First-principles data

Task: estimate the r2SCAN+rVV10 result for YGdC₂I₂ (#8).
Answer: E_form -1.05 eV atom⁻¹